Computed values

Q: What does PBE+D3(BJ) give for Sn$_3$ZrS$_8$ (space group C2/m) (+1% uniaxial strain along [010], other dimensions held)?
A: The average nearest-neighbor distance ⟨d$_{NN}$⟩ is 2.576 Å, the smallest first-neighbour distance of sulfur is 2.564 Å and the first-shell S bond distance (max.) is 2.624 Å.

Task: estimate the LDA result for ordered Sc$_{0.5}$Ga$_{0.5}$N (space group P4/mmm).
Answer: atomic volume 10.2 Å³ per atom

Q: What does PBEsol give for Ga$_2$Ni$_3$Ti$_3$B (space group Amm2) (-1% biaxial strain in the (001) plane)?
A: The DOS near E$_F$ (about ±0.2 eV) is 0.716 states/eV per atom, the E$_{strain}$ is 1.588 meV/atom and the mean in-plane normal stress in the tension-positive convention is -2.076 GPa.

Q: What does RPBE give for Ga$_4$C (space group P$\bar{4}$3m)?
A: The DOS near E$_F$ (about ±0.2 eV) is 0.328 states/eV per atom.